Simulation summary

Task: estimate the rev-vdW-DF2//r2SCAN+rVV10 result for the reaction O-H* + SiH3(NsBu2) → O-SiH2(NsBu2)* + H2 (first ligand exchange; NsBu2 = di-sec-butylamido) on low-cristobalite SiO$_2$(101) carrying 4.9 single (Q³) SiOH groups per 100 Å² (calculated in a cell of 1.63 square nanometers) (remark: not checked against measurements).
Answer: reactant adsorption energy (negative if bound) -0.69 eV, E(separated products) − E(separated reactants) -1.43 eV, E(separated products) − E(separated reactants) at the best site found -1.56 eV, energy change on going from infinitely separated reactants to surface-bound products, before any desorb -1.51 eV and E$_{des}$ of the gas-phase product 0.09 eV

Q: What does DFT-r2SCAN give for the nearest metal to an H on metal at an O vacancy holding one H (charge -1; with two electrons trapped on metals) in a-InGaZnO$_4$ at a low density of 5.24 g/cm³ (remark: such values missed their lab check; a learned potential made the glass; some sites may ionize in a larger cell; some sites include a lasting rearrangement of the glass; most sites are probably less stable than at charge +1)?
A: The average absolute value of e²qQ/h (C_Q) for ⁷¹Ga at 16 such sites occupied by gallium is 16.9 MHz, the minimum absolute ⁷¹Ga quadrupolar coupling constant C_Q among 16 sites where that atom is Ga is 5.0 MHz, the upper end of the range of unsigned ⁷¹Ga quadrupole couplings C_Q at 16 such gallium sites is 31.0 MHz, the 1σ width of the distribution of ⁷¹Ga quadrupolar coupling magnitudes C_Q over 16 sites where that atom is gallium is 7.3 MHz and the average magnitude of ⁷¹Ga C_Q in GaO_3H_1 environments (13 sites) is 17.6 MHz.

Q: What does r2SCAN on r2SCAN+rVV10 geometries give for γ-InSe:P (R3m) with 6.25% of Se replaced by P (1.1 × 10^21 cm^-3) (bulk layered, fixed cell of the undoped crystal (r2SCAN+rVV10), periodic neutral dopants, lower-half site (along z) with 3 In nearest neighbors, 3m site, SOC excluded) (remark: the same calculation in HSE06 missed its lab check; another form is close in energy, and other methods may prefer it)?
A: The optical (conductivity) effective mass of holes in the c direction (undoped host, RBA, same carrier density) is 0.333 mₑ and the optical effective mass perpendicular to the c axis of the undoped host in the rigid-band approximation at the same hole concentration is 1.35 mₑ.

Q: What does B3LYP-D4/C-PCM give for the second transition state in the aqueous cleavage of the Si-O bond of SiF3-OSn(OH)3 (a cluster model of a silicate of Sn) by OH⁻ (3 further explicit waters, etchant at 1 mol/L, associative path; at this point: 2 H transfers)?
A: The Si–O_LG distance (LG: leaving group) is 1.652 Å and the magnitude of the unstable-mode frequency is 466 1/cm.